Computed values

| Crystal | Symmetry | Functional | Remark | Directionally averaged hole effective mass (harmonic mean) [m0] |
|---|---|---|---|---|
| BaSnHf₂O₆ | P4/mmm | DFT (r2SCAN) | doubtful | 0.874 |
| Al₄TeSe₂S | P3m1 | PBE+D3(BJ) | - | 0.312 |
| HfZrTi₂O₈ | Pm | DFT (PBE) | - | 1.840 |
| ferroelectric LiNbO3 | R3c | DFT (PBE) | - | 2.036 |